Computed values

Within HSE06 on r2SCAN+rVV10 geometries, layer-ordered wurtzite GaN with Sc on 50% of cation sites, filling one basal plane after the next adjacent one (Ga24Sc24N48 cell at zero stress, uniform ferroelectric switching through the h-BN-like structure) is found to have a computed bandgap energy (at the transition state) of 2.8 eV.
Within HSE06 on r2SCAN+rVV10 geometries, zinc blende GaN with Zn on 33.3% of the cation sites and Nb on 16.7% of the cation sites (stress-free, one quasi-random Ga24Zn16Nb8N48 cell) (remark: this method missed its lab check) is found to have a computed bandgap energy (counting any defect levels) of 1.5 eV.
a perovskite SrHfO3 supercell of 8 formula units with 2 Hf replaced by Sc and 1 O removed (lowest-energy configuration found, zero stress, space group Pm) was studied in DD-PBE0 on r2SCAN+rVV10 geometries (remark: not checked against measurements), where its computed bandgap energy equals 5.1 eV.
layered hexagonal AlN doped with 33.3 cat% Gd, held flat (wz (0001) in-plane lattice, ε∥ = -1%, 1 SQS, Al32Gd16N48) was studied in HSE06 on r2SCAN+rVV10 geometries (remark: this method missed its lab check; 4f levels left out), where its computed bandgap energy (counting any defect levels) equals 2.9 eV.
a (001) superlattice of rutile TiO2 and SnO2 (3 and 1 cation planes in turn, stress-free, space group Imma) was studied in PBEsol (remark: not checked against measurements), where its computed bandgap energy equals 1.8 eV.
Within HSE06 on r2SCAN+rVV10 geometries, calcium-doped Hf0.5Zr0.5O2 in the polar Pca2_1 phase, Ca on 9.38% of cation sites with compensating V_O on 4.69% of O sites (stress-free, one SQS (Zr15Hf14Ca3O61), homogeneous switching, polar layers become spacers and spacers become polar) (remark: a more distorted form of the stress-free polar phase is lower; includes an atom's hop to another site) is found to have a computed bandgap energy (at the transition state) of 5.5 eV.
the polar Pca2₁ phase of HfO2 with 6.25 cat.% Ti ((111) film, biaxial strain ε = +2%, one Hf30Ti2O64 quasirandom cell, lowest-lying unconstrained +P to −P path found, 32 f.u.) was studied in HSE06 on r2SCAN+rVV10 geometries, where its computed bandgap energy (at the transition state) equals 4.6 eV.
yttrium-doped tetragonal Hf0.5Zr0.5O2 (space group P42/nmc) with Y on 6.25% of its cation sites and compensating vacancies on 1.56% of its O sites (in-plane lattice fixed to the polar phase's (001) plane at +1% biaxial strain, most stable orientation of this phase, one Hf15Zr15Y2O63 special quasirandom structure) was studied in r2SCAN (remark: not checked against measurements; the tetragonal cell is distorted, and is tetragonal only on average), where its computed bandgap energy (counting any defect levels) equals 4.6 eV.
Within HSE06 on r2SCAN+rVV10 geometries, perovskite SrTiO3 ((001) film at -2% biaxial strain, space group I4cm) (remark: not checked against measurements) is found to have a computed bandgap energy of 3.7 eV.
a parallel bilayer of PtS2 on HfS2 in AbC AbC stacking (sites lettered from the bottom, anions in capitals, strained to a common lattice) was studied in HSE06 on r2SCAN+rVV10 geometries (remark: not checked against measurements), where its computed bandgap energy equals 1.7 eV.
barium-doped Hf0.5Zr0.5O2 in the polar Pca2_1 phase, Ba on 3.12% of cation sites with compensating V_O on 1.56% of O sites ((111) film, 0% epitaxial strain, one Zr16Hf15BaO63 SQS supercell) was studied in PBEsol (remark: not checked against measurements), where its computed bandgap energy (counting any defect levels) equals 3.8 eV.
centrosymmetric orthorhombic HfO2 (Pbcn) (polar-phase (101) in-plane lattice, ε∥ = +1%, this phase in its lowest-energy epitaxial orientation) was studied in HSE06 on r2SCAN+rVV10 geometries (remark: not checked against measurements), where its computed bandgap energy equals 6.4 eV.
Within HSE06 on r2SCAN+rVV10 geometries, polar orthorhombic (Pca21) ZrO2 with Y on 6.25% of the cation sites and compensating vacancies on 1.56% of the O sites ((001) film at -2% biaxial strain, one quasi-random Zr30Y2O63 cell, uniform polarization reversal with oxygen crossing the cation planes, through Pbcm) is found to have a computed bandgap energy (at the transition state) of 4.4 eV.
Within r2SCAN+rVV10, Mn-doped m-Hf0.5Zr0.5O2 (P21/c), 6.25 cat% Mn, with 3.12% compensating O vacancies (fully relaxed, single Hf15Zr15Mn2O62 SQS) (remark: not checked against measurements) is found to have a computed bandgap energy (counting any defect levels) of 2.2 eV.
Within HSE06 on r2SCAN+rVV10 geometries, polar orthorhombic (Pca21) Hf0.5Zr0.5O2 with Al on 6.25% of the cation sites, Sc on 6.25% of the cation sites and compensating vacancies on 3.12% of the O sites (stress-free, one quasi-random Hf14Zr14Al2Sc2O62 cell, uniform polarization reversal with oxygen crossing the cation planes, through Pbcm) (remark: a more distorted form of the stress-free polar phase is lower) is found to have a computed bandgap energy (at the transition state) of 4.7 eV.
Within PBEsol, aluminum-doped TiO2 anatase (2 Al in place of titanium and 1 vacant oxygen site in 16 formula units) (most stable ordering identified (P2/m), optimized at zero stress) (remark: not checked against measurements) is found to have a computed bandgap energy of 2.3 eV.